Simulation summary

Compound	Space group	System	experimental value	Method	Theoretical E<sub>g</sub> [eV]
CdZn<sub>3</sub>W<sub>4</sub>S<sub>16</sub>	P2	-	-	HSE06 hybrid DFT	0.00
Si<sub>3</sub>Ge	C2/m	-	-	HSE06 hybrid DFT	0.82
Sc<sub>2</sub>AgGa	P4/mmm	-	-	r2SCAN+rVV10	0.00
Ga<sub>5</sub>P<sub>2</sub>As<sub>2</sub>Sb	R3m	in the In<sub>5</sub>P<sub>2</sub>As<sub>2</sub>Sb lattice	-	HISS	0.00
SrAu<sub>2</sub>AgAl<sub>2</sub>	C2/m	-	-	AM05	0.00
CaSn<sub>2</sub>S<sub>3</sub>	P-3m1	-	-	r2SCAN+SOC	0.63
monoclinic NiP2	C2/c	+3% biaxial strain in the (010) plane	unstrained NiP2 (monoclinic, C2/c): band gap = 0.5 eV (polycrystal, thermal gap extrapolated to 0 K, resistivity vs temperature)	DFT (PBEsol)	0.26
ScHf<sub>2</sub>Cu<sub>3</sub>	P4/mmm	-	-	HISS	0.00